First-principles data

r2SCAN+rVV10 gives Amm2 SrNb6O16(010) on a C2/c Bi2Se3O10(100) substrate a W_sep of 0.867 J/m^2, a shortest distance across the interface of 1.66 Å and an interface dipole barrier of -0.604 eV.